Calculations on an O atom (neighbours Zn at 1.88 Å (which has 4 O), Ga at 1.93 Å (5 O), Zn at 1.93 Å (4 O)) in amorphous InGaZnO4 (cooled at 3 K/ps) (defect-free, quenched sample 3, 1 eV broadening, energy scale calibrated to ZnO's measured peak) with r2SCAN with a full core hole (remark: such values missed their lab check; a learned potential made the glass) yield an onset of the O K-edge absorption (where the cross-section reaches 0.25 Mb) of 532.00 eV, a centroid of the O K-edge absorption (over 528 to 548 eV) of 539.15 eV, a peak energy of the O K-edge absorption (1st of 4 peaks) of 534.1 eV, a peak energy of the O K-edge absorption (2nd of 4 peaks) of 538.9 eV, a peak energy of the O K-edge absorption (3rd of 4 peaks) of 540.8 eV and a peak energy of the O K-edge absorption (4th of 4 peaks) of 545.5 eV.